First-principles data

We ran r2SCAN+rVV10 on F adsorbed on clean Si(100)-p(2×2) with tilted dimers, 13.5 atoms/nm² (1.18 nm² supercell) (remark: a rebuilt layer, which a real surface needn't reach; from a provisional projection) and found that its avg. ICOHP (Si–Si back bonds, intact), before modification, surface Si binding 2 added F is -5.38 eV and its avg. ICOHP (Si–Si back bonds, intact), after modification, surface Si bound to 2 added F is -5.90 eV. We ran ωB97M-V//ωB97X-D3(BJ) on the vapor-phase conversion of MoCl4 into MoCl6 via Cl2 oxidative addition and found that its Eckart transmission coefficient κ at 100 °C (highest TS, triplet pathway) is 1.5, its Eckart transmission coefficient κ at 200 °C (highest TS, triplet pathway) is 1.3, its Eckart transmission coefficient κ at 300 °C (highest TS, triplet pathway) is 1.2 and its Eckart transmission coefficient κ at 400 °C (highest TS, triplet pathway) is 1.1.